Compound, Case, Functional, Density of electronic states g(E) within roughly 0.4 eV on either side of the Fermi level [states/eV per atom]
4H hexagonal elemental silver, "neutral monovacancy (site 1 of 2), 36-atom host supercell", SCC-DFTB (tight binding), 0.353